Computed values

r2SCAN ΔSCF on HSE06 geometries gives a Si atom (bonded to 4 C at 1.83 to 1.89 Å; 1.8 Å from the defect's centre; 1.4 Å into the 4H-SiC from the interface at the C face (000-1) of 4H-SiC) at a C dangling bond (backed by three Si) (charge 0; spin moment 1 μB; 1.0 Å into the 4H-SiC from the interface at the C face (000-1) of 4H-SiC) in a stack of model 3 of SiO2 on polar 4H-SiC surfaces (remark: atoms' shifts narrowly missed their lab check; one small model of the interface; the mean of any spin-split line; the frozen core made Si's shifts 12% too large in test molecules) a defect-induced shift in the Si 2p binding energy of the same atom of -0.07 eV.